Within r2SCAN on r2SCAN+rVV10 geometries, a freestanding (110)-oriented rutile TiO2 (P42/mnm) film 6 cation layers thick (2×1, no adsorbates, 1 Sr_Ti + 1 V_O / 38 Å², dopants in the outermost cation layer) (remark: the same calculation in r2SCAN+rVV10 missed its lab check) is found to have a segregation energy from the film's middle (negative if favorable) of -1.499 eV per Sr.